Ru (Fm-3m) (in shear on (001) along [100], other stresses relaxed) was studied in r²SCAN (remark: past the first instability in r2SCAN), where its smallest ruthenium–ruthenium separation at maximum stress between atoms that were neighbours at zero strain equals 2.51 Å and its length of the longest original Ru–Ru bond at the stress maximum equals 3.07 Å.